r2SCAN-L predicts that La2Ni2SnSiAs2 (P4mm) has a density of states within about 0.2 eV of the Fermi level of 0.600 states/eV per atom.
DD-PBE0 gives C6N12O16 (P21/c) a calculated smallest direct gap of 5.978 eV.
r2SCAN predicts that RbTlAg₂Te₂ (No. 51) (P2/m-ordered, unlike-pair fraction 50%) has a volume of 32.6 Å³ per atom.
HSE06 gives Hf₃Rh (No. 223) a calculated band gap of 0.00 eV.
r2SCAN gives BaMg₂Cd₃ (No. 123) (fixed BaMg₂Au₃ cell) a mean distance to the nearest neighbour of 2.956 Å and a mean distance from the Cd site to its first shell of neighbours of 2.912 Å.
HSE06 predicts that LiSc₂BiO₆ (No. 146) (under biaxial strain of -2.25% in the (0001) plane) has a calculated smallest direct gap of 4.147 eV, a hole mass (harmonic mean over directions) of 1.980 m_e, an energy relative to the unstrained cell of 11.19 meV/atom and a mean in-plane stress, positive in tension of -6.842 GPa.
PBEsol predicts that Sc₆In₂BN (No. 123) (remark: without LO-TO splitting) has a top optical phonon of 529 cm⁻¹.
EAM (force field) predicts that Co3Ag7 (C2/m) has a lowest optical phonon at the zone centre (negative if imaginary) of 61.35 cm⁻¹.
PBEsol gives PtAg3 (Pm-3m) (remark: doubtful: the k-mesh, or the interpolation on it, may be too coarse) a density of states within about 0.2 eV of the Fermi level of 0.296 states/eV per atom and a mean Fermi velocity of 8.203 10⁵ m/s.
PET-MAD-S 1.6 (machine-learned potential) predicts that AuCu I (under uniaxial strain of -0.8% in the [110] direction) has an energy relative to the unstrained cell of 0.195 meV/atom and a uniaxial stress, positive in tension of -0.522 GPa.
SevenNet-0 (machine-learned potential) predicts that Cd₄HgO₅ (No. 12) (under biaxial strain of +3.6% in the (001) plane, other dimensions fixed) has an energy relative to the unstrained cell of 27.72 meV/atom and a mean in-plane stress, positive in tension of 7.785 GPa.
EAM (force field) predicts that Co₂Pd₂Cu₃ (No. 44) (under uniaxial strain of -1% in the [100] direction) has an energy relative to the unstrained cell of 0.471 meV/atom and a uniaxial stress, positive in tension of -1.236 GPa.
HSE06 predicts that SrGeBr₆ (No. 225) has a calculated smallest direct gap of 1.346 eV, a shear modulus (Hill average) of 5.82 GPa, a Young's modulus (Hill average) of 15.85 GPa, an elastic constant C11 of 46.04 GPa, an elastic constant C12 of 5.71 GPa and an elastic constant C44 of 1.63 GPa.
PBEsol gives Sc₂CuO₄ (No. 139) a volume of 10.4 Å³ per atom.
r2SCAN gives Ga₂SiO₅ (No. 62) (at p = 6 GPa) a lattice constant a of 7.746 Å, a lattice constant b of 5.908 Å, a lattice constant c of 7.620 Å, a density of 4.715 g/cm³, a mean distance to the nearest neighbour of 1.696 Å and a shortest distance from Si to its first shell of neighbours of 1.577 Å.
optB88-vdW gives Co₄AgPd (No. 123) a net moment of 1.16 μB per atom.
PET-OMat-S (machine-learned potential) gives FePtPd₁₄ (No. 38) a lowest optical phonon at the zone centre (negative if imaginary) of 53.02 cm⁻¹.
LDA predicts that La2Zn5Sn3 (P-4m2) has a volume of 21.4 Å³ per atom.
PBEsol predicts that Hf₄Pt₂In₅ (No. 10) (under biaxial strain of -2.25% in the (001) plane, other dimensions fixed) has a density of states within about 0.4 eV of the Fermi level of 0.518 states/eV per atom, an energy relative to the unstrained cell of 14.86 meV/atom and a mean in-plane stress, positive in tension of -5.387 GPa.
SCAN predicts that Ba₂PtNiO₆ (No. 225) has a calculated band gap of 0.00 eV.
r2SCAN predicts that H₆MnO₃F₃ (No. 160) (remark: doubtful: it includes the strain energy of another functional's geometry) has an energy of formation of -1.60 eV per atom.
r2SCAN+SOC predicts that Zr₄CuIn₃ (No. 123) has a calculated band gap of 0.00 eV.
HSE06 gives Y₅NiTe₄ (No. 87) a lowest optical phonon at the zone centre (negative if imaginary) of -112.0 cm⁻¹.
SevenNet-0 (machine-learned potential) gives SnPbGe₃Si (No. 9) a shear modulus (Hill average) of 12.31 GPa, a Young's modulus (Hill average) of 34.09 GPa, a highest zone-centre vibration of the computed cell of 342.8 cm⁻¹, an energy relative to the Cm order with 71% unlike pairs of 3.957 meV/atom, a Poisson's ratio (Hill average) of 0.384 and a longitudinal speed of sound in a polycrystal of 3.426 km/s.